Calculated properties

| formula | space group | case | theory | remark | substitution energy E_sub [eV] |
|---|---|---|---|---|---|
| orthorhombic BaVO₃Cl | Pnma, orthorhombic | O-site S (S_O) (2-fold site), 1 out of 24 | DFT-PBEsol | - | 3.03 |
| orthorhombic In₇P₆As | Imm2, orthorhombic | In-site Si (SiIn) (site 3 of 4), 1 out of 14 | AM05 | doubtful: it includes the strain energy of another functional's geometry | 0.93 |
| In8P5As3 | Cm | Pb substituting for In (site 5 of 6), 1 in 16 | DFT-PBEsol | doubtful | 1.23 |
| orthorhombic Ba₄Zn₃Ge | Pmm2, orthorhombic | Ge-site Sn (SnGe), 1 out of 4 | DFT-r2SCAN | - | -0.23 |
| L12 TiPt3 | Pm-3m | Zr substituting for Ti, 1 in 8 | r²SCAN+SOC | doubtful: it includes the strain energy of another functional's geometry | -0.59 |
| tetragonal Zr₃GeO₈ | I4̄2m, tetragonal | Ge-site Pb (PbGe), 1 out of 4 | DFT-PBEsol | - | 3.62 |
| cubic TiRuAl₂ | F4̄3m, cubic | Ti-site Sc (ScTi), 1 out of 16 | DFT-PBEsol | - | 0.46 |
| La2Sn2O7 | Fd-3m | Nb substituting for Sn, 1 in 8 | DFT-HSE06 | - | -2.68 |